formula & symmetry & functional & remark & ΔE vs. 1T structure [meV per atom] \\
\hline
rhombohedral hafnium(IV) sulfide & No. 166 & r2SCAN+D3(BJ)-ATM & - & 6.02 \\
hexagonal stannic selenide & No. 194 & DFT (LDA) & doubtful: it includes the strain energy of another functional's geometry & 194.0 \\